Computed values

With optB88-vdW//rev-vdW-DF2, we obtain for Ni(iPr-amd)2 adsorbed on Ni/Si-terminated NiSi(111) precovered with 2.6 H per nm² (1.54 nm² cell, iPr-amd: N,N'-diisopropylacetamidinate) (remark: the same calculation in rev-vdW-DF2 missed its lab check on clean surfaces; the surface itself rearranges; the layer rearranges into a higher form than its reference, and a lower one may exist; it binds differently on the clean surface) a change in adsorbate binding energy from the clean surface (positive = weakened, negative = strengthened) of 0.67 eV.
With HSE06-D3(BJ)//r²SCAN+rVV10, we obtain for the etch step (*Ge)(*Si)(*SiH)SiH + HCl(g) → (*Ge)(*SiH)SiHCl + *SiH (HCl breaking the Si-Si back bond; Ge in place of one of the site's Si neighbours) on Si(100)-(2×1):H with one H on each dimer atom (surface area of 1.18 nm² per cell) (remark: not checked against measurements; other bonds change too) an energy of the product relative to the separated reactants of -0.23 eV.